First-principles data

NaSc2PaS6 (R3) was studied in r2SCAN meta-GGA, where its heat of formation equals -1.92 eV per atom.
Within r2SCAN meta-GGA, Fe2RuIr6 (P-1) is found to have a heat of formation of -0.04 eV per atom.